DFT results

Task: estimate the r2SCAN result for the cadmium indium tin arsenide CdIn2SnAs4 in I-42m.
Answer: total magnetic moment per atom 0.00 Bohr magnetons per atom

Task: estimate the r²SCAN+rVV10 result for the thallium aluminum chloride Tl3AlCl6 in Cmc21.
Answer: total magnetic moment per atom 0.00 Bohr magnetons per atom

Task: estimate the r2SCAN result for B2 LiMg in Pm-3m.
Answer: total magnetic moment per atom 0.00 Bohr magnetons per atom

Q: What does r2SCAN give for the barium thorium titanium oxide Ba2ThTiO6 in P4/mmm?
A: The total magnetic moment per atom is 0.00 Bohr magnetons per atom.

Task: estimate the HSE06 result for BaZnOSe in Cmcm.
Answer: total magnetic moment per atom 0.00 Bohr magnetons per atom

Task: estimate the r2SCAN result for BeB2C2 in Pmmn.
Answer: total magnetic moment per atom 0.00 Bohr magnetons per atom

Q: What does r2SCAN give for the titanium vanadium gallium nitride TiVGaN in P-3m1?
A: The total magnetic moment per atom is 0.00 Bohr magnetons per atom.

Task: estimate the r²SCANh result for HgZn3O4 in Pmn21.
Answer: total magnetic moment per atom 0.00 Bohr magnetons per atom

Q: What does r2SCAN give for the yttrium silver nitride Y3AgN in Imma?
A: The total magnetic moment per atom is 0.00 Bohr magnetons per atom.

Task: estimate the r2SCAN result for intermetallic Sc2ZrAg in Fm-3m.
Answer: total magnetic moment per atom 0.80 Bohr magnetons per atom

Task: estimate the r2SCAN result for Ag2GaBSe4 in I-4.
Answer: total magnetic moment per atom 0.00 Bohr magnetons per atom

Q: What does r²SCANh give for Ag2InBSe4 in I-4?
A: The total magnetic moment per atom is 0.00 Bohr magnetons per atom.

Task: estimate the r²SCAN+rVV10 result for LiZn2InTe4 in I-42m.
Answer: total magnetic moment per atom 0.00 Bohr magnetons per atom

Q: What does r²SCAN+rVV10 give for NbSeSCl2 in P-1?
A: The total magnetic moment per atom is 0.00 Bohr magnetons per atom.

Task: estimate the r2SCAN result for the barium gallium oxide Ba2Ga2O5 in Pbca.
Answer: total magnetic moment per atom 0.00 Bohr magnetons per atom

Task: estimate the r2SCAN result for La3As2Te in P-3m1.
Answer: total magnetic moment per atom 0.00 Bohr magnetons per atom

Q: What does r²SCAN+rVV10 give for the calcium tin arsenide CaSnAs in P4/nmm?
A: The total magnetic moment per atom is 0.00 Bohr magnetons per atom.

Task: estimate the r2SCAN result for the iron cobalt germanide Fe6CoGe in R-3m.
Answer: total magnetic moment per atom 2.21 Bohr magnetons per atom

Task: estimate the r²SCAN+rVV10 result for Ho4Sb3Te in Pm-3m (remark: 4f moments left out).
Answer: total magnetic moment per atom 0.00 Bohr magnetons per atom

Q: What does PBEsol give for intermetallic Sr5Hg2 in C2/c?
A: The total magnetic moment per atom is 0.00 Bohr magnetons per atom.

Q: What does r2SCAN give for intermetallic Pd5Al6 in P-3m1?
A: The total magnetic moment per atom is 0.00 Bohr magnetons per atom.

Task: estimate the r2SCAN result for the thallium technetium chloride Tl2TcCl6 in Fm-3m.
Answer: total magnetic moment per atom 0.00 Bohr magnetons per atom

Q: What does r²SCAN+U give for the iron oxide FeO in C2/c?
A: The total magnetic moment per atom is 0.00 Bohr magnetons per atom.

Q: What does r²SCAN+U give for the iron chromium vanadium oxide Fe3CrV4O16 in C2?
A: The total magnetic moment per atom is 0.00 Bohr magnetons per atom.

Task: estimate the HSEsol result for the zinc beryllium telluride ZnBeTe2 in I-42d.
Answer: total magnetic moment per atom 0.00 Bohr magnetons per atom

Task: estimate the r2SCAN result for intermetallic Sc4Ir2Pd in R-3m.
Answer: total magnetic moment per atom 0.00 Bohr magnetons per atom

Task: estimate the r2SCAN result for Ac5Rh2O12 in C2/m.
Answer: total magnetic moment per atom 0.00 Bohr magnetons per atom

Q: What does PBEsol give for BaAgIn4 in Cmcm?
A: The total magnetic moment per atom is 0.00 Bohr magnetons per atom.

Task: estimate the r2SCAN result for intermetallic Co2Al9 in P21/c.
Answer: total magnetic moment per atom 0.00 Bohr magnetons per atom

Task: estimate the HSE06 result for SiBr2Cl in C2/m.
Answer: total magnetic moment per atom 0.00 Bohr magnetons per atom

Q: What does HSE06 give for BaCuTeF in P4/nmm?
A: The total magnetic moment per atom is 0.00 Bohr magnetons per atom.

Task: estimate the r²SCAN+rVV10 result for intermetallic La6TcCo in P21/m.
Answer: total magnetic moment per atom 0.00 Bohr magnetons per atom